DFT results

formula & space group & case & method & remark & result & measured \\
\hline
CsSrBr3 & Pnma & - & GGA-PBEsol & - & conduction-band effective mass 0.33 m_0 & - \\
Sr2LaRuO6 & R-3 & +3% biaxial strain in the (11-20) plane & GGA-PBE & - & maximum site-projected spin moment 1.565 Bohr magnetons; energy relative to the unstrained structure 14.24 meV atom⁻¹; mean in-plane stress σ∥ (positive = tensile) 4.846 GPa & - \\
In4AlN3Sb2 & Cm & - & PET-OMat-S (machine-learned potential) & doubtful: it relaxed to a cell whose proportions differ from the given one's by over 8% & lowest q = 0 optical phonon frequency ν_opt (minus sign if imaginary) 29.91 1/cm & - \\
Mg3Hg3Se2Te4 & P3m1 & - & GGA-PBEsol & - & incompressibility 41 GPa & - \\
In2GaNSb2 & Imm2 & - & GGA-PBE & - & ΔHf 0.10 eV atom⁻¹ & - \\
RbLuSe2 & R-3m & -3% uniaxial strain along [0001] & GGA-PBE & without LO-TO splitting & highest Γ-point phonon frequency 166 1/cm & - \\
Co5Cu & P-6m2 & -3% biaxial strain in the (0001) plane & MEAM (force field) & - & energy relative to the unstrained structure 24.52 meV atom⁻¹; mean in-plane stress σ∥ (positive = tensile) -12.42 GPa & - \\
BiOF & R-3m & -3.6% biaxial strain in the (0001) plane & r2SCAN meta-GGA & - & theoretical bandgap energy 3.33 eV & unstrained BiOF (P4/nmm): band gap 3.4 eV \\